PBE run on TaScO4 (Pnc2) finished: effective mass of electrons = 1.48 mₑ
PBE run on Al5PAs2Sb2 (Cm), -2.4% uniaxial strain along [001] finished: effective mass of electrons = 0.37 mₑ
PW91 run on MgTe (Fm-3m) (remark: doubtful: the gap is so narrow that the bands may be inverted) finished: effective mass of electrons = 0.20 mₑ
PBE run on InAsO4 (Cmcm) finished: effective mass of electrons = 0.29 mₑ
vdW-DF-cx run on LiZnNbO4 (P4122), +1.6% uniaxial strain along [001] finished: effective mass of electrons = 0.93 mₑ
PBE run on GaInAg2S4 (I-4), applied [001]–[100] shear of +1.8% finished: effective mass of electrons = 0.11 mₑ
PBEsol run on HgPb3Se4 (R3m) finished: effective mass of electrons = 0.13 mₑ
PBE run on LaCuS2 (P21/c), +2% uniaxial strain along [010], other dimensions held finished: effective mass of electrons = 0.49 mₑ
PW91 run on Cs2PtC2 (P-3m1) finished: effective mass of electrons = 0.34 mₑ
PBEsol run on Mg3Se2S (Cmc21) finished: effective mass of electrons = 0.21 mₑ
PBEsol run on GaAlN2 (P3m1), +2.4% biaxial strain in the (0001) plane, other dimensions held finished: effective mass of electrons = 0.22 mₑ
SCAN run on wurtzite SiC finished: effective mass of electrons = 0.35 mₑ [experiment: SiC (phase not stated): electron mass 0.6 m_e]